Calculated properties

At the HSE06 on r2SCAN geometries level, a Zn atom (bonded to 4 O; 3.81 Å from the defect) at an O vacancy (charge +2; the missing O was bonded to 4 In; nearest metals In at 2.6 Å, In at 2.7 Å, In at 2.7 Å, In at 2.8 Å and Zn at 3.4 Å) in amorphous InZnO_x (In/Zn = 1/1) (remark: such values missed their lab check; a learned potential made the glass; includes a lasting rearrangement of the glass) shows a ⁶⁷Zn NMR quadrupolar coupling parameter C_Q of -24.4 MHz. According to RPBE on rescaled r2SCAN geometries, P trapped at a vacancy of Ir in IrO2 (space group P42/mnm) (P next to 6 O, including the vacancy's formation, P taken from P2 gas, removed Ir referred to the pure element) (remark: not checked against measurements) has an energy of solution ΔE_sol (ZPE not included) of -2.05 eV and a heat of solution with the ZPE correction calculated in r2SCAN of -2.00 eV. According to HSE06 on r2SCAN geometries, an In atom (bonded to 5 O; to 6 O without the defect; 2.51 Å from the defect) at an O vacancy holding two H (charge +2; as one H on metal and a hydroxyl; the missing O was bonded to 4 In; nearest metals In at 2.2 Å, In at 2.2 Å, In at 2.2 Å, In at 2.7 Å and In at 3.8 Å) in amorphous In-Ga oxide (In:Ga = 3:1) (remark: such values missed their lab check, which had only other elements; a learned potential made the glass) has a C_Q (e²qQ/h) of ¹¹⁵In of 317 MHz. At the r2SCAN+rVV10 level, a shorted capacitor of polar (Pca21) Hf0.5Zr0.5O2 (001) between W(110) electrodes (8 cation planes thick, ordered alloy, bcc W strained to fit the film, single domain, polarization counted from cubic fluorite, with Ge in place of all the outermost cations at its top interface) (remark: not checked against measurements; an interface reacted; such voltages were far off in lab checks, mostly with the wrong sign) shows a built-in voltage V_bi (top minus bottom electron barrier, D = 0) of 0.30 V. According to r2SCAN on HSE06 geometries, Ti on Hf's site next to Zr on Hf's site in monoclinic HfO2 (space group P21/c) (charge -2, spin 1, about C1 symmetry, nucleus: Hf with 7 O at 2.05 to 2.25 Å, 4.02 Å from the atom with the most spin) (remark: hardly checked against measurements for such a metal; the isotropic part lacks core polarization) has an isotropic component of the ¹⁷⁷Hf hyperfine tensor of 2.43 MHz and a dipolar ¹⁷⁷Hf hyperfine coupling constant T (A∥ = a_iso + 2T) of 0.19 MHz. According to PBEsol on HSE06 geometries, an O vacancy with added F (charge +1; 6.0 Å into the amorphous InGaZnO4 from the interface; nearest its centre are F at 0.0 Å, Zn at 2.0 Å and In at 2.1 Å) in a stack of a-Al2O3/a-InGaZnO4 stack (remark: atoms' shifts narrowly missed their lab check; one small model of the interface; includes a wider rearrangement of the stack) has a defect-induced initial-state ΔE_B(O 1s) for one atom at a distance of 2.6 Å from the defect center of 0.42 eV, a defect-induced initial-state ΔE_B(O 1s) for one atom at a distance of 2.7 Å from the defect center of 0.42 eV, a mean defect-induced chemical shift of the oxygen 1s binding energy (initial state, 2 atoms at 2.9 Å from the defect centre) of 0.21 eV, a defect-induced initial-state ΔE_B(Ga 2p) for one atom at a distance of 3.4 Å from the defect center of 0.15 eV, an initial-state O 1s core-electron binding energy shift (ΔCEBE) induced by the defect on one atom lying 3.5 Å from its centre, the lower in value of 2 classes at that radius of 0.09 eV and an initial-state O 1s BE shift due to the defect for the atom with the higher of 2 distinct values 3.5 Å from its center of 0.19 eV. At the DD-r2SCAN level, the point defect As_O in cubic diindium trioxide (total magnetic moment 0 μB for q = +3 and 1 μB for q = +2, metastable configuration at q = +3) (remark: it has rearranged away from the named sites; a lower electronic state was found; one charge is never the lowest (negative U); one vibration describes it poorly; from an extrapolated curve; such values missed their lab check) shows a dimensionless Huang–Rhys coupling constant S for the defect relaxing in charge state +2 from its charge +3 geometry of 53. At the PBEsol level, the band of the bend of OH bonded to Si (mixed with the rock of CH3 bonded to N; the higher in wavenumber of 2 such; one mode per cell) at the reacting site after the step O-HfCl3* + MeNH2 → O-HfCl2(NHMe)* + HCl (earlier: HfCl4 binds at O-H and loses Cl as HCl) on low-cristobalite SiO2(101) (single-silanol coverage: 4.9 nm⁻²) (1.6 nm² per periodic cell) (remark: not checked against measurements; another conformer than in r2SCAN+rVV10; the product may have lower forms) shows a per-cell infrared absorption intensity for light polarized normal to the surface of 9.8 km/mol. According to HISS, P_Si + H near the HfO2/SiO2/Si0.75Ge0.25(001) interface, Si0.75Ge0.25 pseudomorphically strained to Si (7.3 Å below interface 1 on the Si0.75Ge0.25 side, top SiO2/Si0.75Ge0.25(001) interface) (remark: one site in one model; the passivant doesn't stay bonded at the defect; its depth differs with its charge; the same calculation in HSE06 missed its lab check) has a (+2/0) charge transition level above the VBM of Si0.75Ge0.25 of 0.29 eV. At the ωB97M-V//ωB97X-D3(BJ) level, the gas-phase dissociation Hf(SiCl3)(NMe2)3⁻ → Hf(NMe2)3 + SiCl3⁻ (remark: not checked against measurements) shows a ΔE of dissociation at 0 K of 1.10 eV. At the r2SCAN+rVV10 level, the etch step *OH + *OH → *O + H2O(g) (H2O forming from OH and a neighbouring OH; once the site has reacted with 2 HCl) on bare tetragonal SrTiO3(001), TiO2-ended (1.21 nm² cell) shows a r(O-H) at the TS, bond formed of 1.10 angstrom, an oxygen-hydrogen distance in the transition-state geometry, for the bond that breaks of 1.39 angstrom, a r‡(O-Sr), shorter of two cleaved bonds of 2.89 angstrom, a r‡(O-Sr), longer of two cleaved bonds of 3.24 angstrom, a r‡(O-Ti), shorter of two cleaved bonds of 2.23 angstrom and a r‡(O-Ti), longer of two cleaved bonds of 2.37 angstrom. According to HISS, the (In_Si–Pt_Si) defect complex in diamond cubic elemental silicon (overall spin moment 0 μB when the defect charge is +1, 1 μB when it is 0) (remark: such barriers missed their lab check, and real ones can be far lower) has a nonradiative electron capture barrier in the Marcus approximation, charge state +1 before capture of 0.85 eV and a hole capture barrier from Marcus theory (initial charge state 0) of 0.14 eV. According to r2SCAN+rVV10//rev-vdW-DF2, the elementary step SiHCl3* → SiCl3* + H* on the Si termination of NbSi2(10-12) at 5.2 nm⁻² I precoverage (slab cell with a surface area of 1.53 nm²) (remark: the same calculation in rev-vdW-DF2 missed its lab check on clean surfaces' barriers; the surface itself rearranges) has an activation energy (E_a) relative to the adsorbed reactant state of 1.00 eV. At the r2SCAN+rVV10 level, an individual Hf atom on the (111) surface of Al shows a shortest distance to an Al atom at the transition state of the lowest-barrier hop of 2.55 angstrom, an adatom z coordinate at the saddle point of the easiest hop, with the clean surface's topmost atom at z = 0 of 1.87 angstrom and a magnitude of the adatom's Hirshfeld magnetic moment (spin only) at the easiest hop's transition state of 0.06 μ_B. According to rev-vdW-DF2//r2SCAN+rVV10, the reaction Cl(g) → Cl(surface) on Cl-adsorbed Rh(111) (θ = 1.3 Cl/nm², initially adsorbate-free surface) (0.75 nm² slab cell) (remark: r2SCAN+rVV10 missed its lab check; its electronic state is in doubt; r2SCAN+rVV10's magnetism here may be an artefact) has a cumulative average reaction energy up to this coverage, starting from zero of -3.59 eV. At the r2SCAN level, the (F_O–H_i) defect complex in bromellite (beryllium monoxide) (charge 0, Cs symmetry, local vibrational mode: the 3rd highest of 3, a bend or wag of H across its bonds to Be and Be) shows a mode kinetic energy fraction on the defect H of 0.88 and an angle between the c axis and the displacement of the defect H atom of 27 °. At the r2SCAN level, interstitial Li (Li_i) diffusion in titanium (space group No. 194) (remark: this method missed its lab check; a lower path may be missing) shows a highest saddle-point energy relative to the substitutional solute of 1.99 eV. At the r2SCAN on r2SCAN+rVV10 geometries level, a C atom (in C11H19O2; bonded to 3 H and C; one of 6 alike) of reacted 2,2,6,6-tetramethyl-3,5-heptanedione (enol) (split into C11H19O2 (on Mo) and H (on O)) on Mo(110) slab with a p(2×1) array of O adatoms in threefold-coordinated hollows (½ monolayer) (surface concentration Γ = 0.55 nm⁻²) (remark: other products may be lower) shows a Bader charge on C in the ground state of -0.05 e, a Bader charge on core-ionised C, counting the hole's positive charge of -1.09 e, a Bader electrons gained by the adsorbate upon core-hole creation (overestimates the charge transfer) of 0.49 and an initial-state ΔBE(C 1s) range across like atoms (max − min) of 0.37 eV. According to r2SCAN, interstitial H near the interfaces of the HfO2/SiO2 stack on Si(110) (1.8 Å into the amorphous SiO2 from interface 1, the upper (110) face of Si against SiO2, bonded to 1 O at charge +1, bonded to 1 Hf + 1 Si at charge -1, Fermi level at the VBM of Si, against H2 molecules) (remark: one site in one model; its depth differs with its charge; not checked against measurements) has a ΔH_f (q = -1) of 1.23 eV. According to r2SCAN, the point defect Al_C in carbon (space group No. 227) (overall spin moment 1 μB when the defect charge is 0, 0 μB when it is -1) (remark: from an extrapolated curve; such barriers missed their lab check, and real ones can be far lower) has a hole capture barrier from Marcus theory (initial charge state -1) of 0.77 eV. According to rev-vdW-DF2//r2SCAN+rVV10, the reaction Ba(CO)* + 2 F* → Ba vacancy + BaF2(CO)(g) at a top Ba atom (originally bonded to 7 F) on BaF2(111) slab (1.48 nm² slab cell) (remark: not checked against measurements) has an energy change on desorption of the etch product of 5.43 eV. According to HSE06 on r2SCAN geometries, an O atom (bonded to 1 In, 1 Ga and 1 Zn; 4.00 Å from the defect) at interstitial H (charge +1; as a hydroxyl; nearest metals Zn at 2.2 Å, Zn at 2.6 Å, Ga at 2.7 Å, Ga at 2.8 Å and In at 2.9 Å) in amorphous In-Ga-Zn oxide (In:Ga:Zn = 1:2:1) (remark: such values missed their lab check; a learned potential made the glass) has a C_Q(¹⁷O) of 3.32 MHz. At the HISS level, gallium vacancy near the heterointerface of pseudomorphic Al0.25Ga0.75N grown on GaN(0001) (GaN side of interface 2, the N-face (000-1) of GaN facing Al0.25Ga0.75N, 1.6 Å in, 4 N neighbours) (remark: one site in one model; a metastable level in HSE06; a broken-symmetry spin state; the same calculation in HSE06 missed its lab check) shows a (+1/0) charge transition level above the VBM of GaN of 1.44 eV. At the optB88-vdW//rev-vdW-DF2 level, the reaction Al(C2H5)(EtCp)* → Al(EtCp)* + C2H5* on Al-terminated NiAl(100) (remark: this method puts whole depositions too far uphill; an adsorbate's ring lies on the surface, and has nearly left its metal) shows a reaction energy relative to isolated adsorbed species, without coadsorbate interactions of -0.39 eV.